## Er (space group No. 194)
revPBE results
remark: 4f moments left out
spin moment of Er: 0.00 μB
experiment: ordered moment 9 μB (hcp, for Er, neutron diffraction)